DFT results

r²SCAN+D4 run on Au5Ag6Zn (Immm), (001) surface, 12.0 Å film finished: vacuum work function = 4.53 eV
r2SCAN meta-GGA run on ScTiPd2 (P4/mmm, no. 123) finished: a-axis lattice constant = 3.177 Å, c-axis length = 6.689 Å